First-principles data

r²SCAN+rVV10 gives cubic Co$_{2}$MnSi(110)/cubic MgAl$_{2}$O$_{4}$(110) a shortest distance across of 1.89 Å and an interface dipole of 0.935 eV. HSE06 + SOC predicts that an In$_{x}$Al$_{1-x}$As (x = 0.4375)/In$_{0.375}$Ga$_{0.625}$As$_{0.0625}$Sb$_{0.9375}$ heterostructure (substrate: In$_{0.875}$Al$_{0.125}$As(110)) has an electron barrier from the first layer into the second of 0.292 eV, a hole barrier from the first layer into the second of -1.01 eV, a calculated first layer's gap of 1.03 eV and a calculated second layer's gap of 0.316 eV. r²SCAN+rVV10 with HSE06 band edges predicts that Pm-3m CsBr(110) on R-3m Cs2O(0001) has a valence offset (film less substrate) of -3.89 eV and a conduction offset (film less substrate) of -0.589 eV. In the lab, the interface of GaN with HfO2 shows a valence band offset of 0.3 eV (in size) and a conduction band offset of 1.7 eV (HfO2's edge is the higher, ALD HfO2, XPS). r²SCAN+rVV10 with HSE06 band edges gives hexagonal GaN(10$\bar{1}$0) grown on t-HfO$_{2}$(101), fit 2 a valence offset (film less substrate) of 1.93 eV and a conduction offset (film less substrate) of -1.18 eV. r²SCAN+rVV10 with HSE06 band edges predicts that Fm-3m BaF2(110) on C2221 BaNb2O6(010) has a valence offset (film less substrate) of -2.01 eV and a conduction offset (film less substrate) of 2.48 eV. r²SCAN+rVV10 predicts that cubic ScSb(100)/hexagonal Nb$_{3}$Te$_{4}$(10$\bar{1}$0) has a shortest distance across of 2.72 Å. r²SCAN+rVV10 gives TlGaO3 (C2/m) a net magnetic moment of 0.0 μB/atom. r²SCAN with hybrid band edges gives the a-Si$_{0.8}$B$_{0.2}$O$_{1.9}$/GaN interface (remark: a learned potential made the glass) a hole barrier of 2.76 eV. r²SCAN+rVV10 with HSE06 band edges gives TiO$_{2}$(101) (I4$_{1}$/amd) grown on rutile-type CoF$_{2}$(100) a valence offset (film less substrate) of -0.441 eV and a conduction offset (film less substrate) of -1.82 eV. r²SCAN+rVV10 predicts that tetragonal BiOCl(001)/monoclinic As$_{2}$Te$_{3}$(100) has a work of separation of 0.223 J/m², a shortest distance across of 3.44 Å and an interface dipole of 0.276 eV. r²SCAN+rVV10 predicts that body-centered cubic Nb(110)/cubic Li$_{2}$Se(111) has a shortest distance across of 2.75 Å and an interface dipole of 2.54 eV. r²SCAN+rVV10 predicts that MoTeSe on PtTe2 has a binding energy of 16.2 meV/Å², a spacing of 3.59 Å and an interface dipole of 0.0999 eV.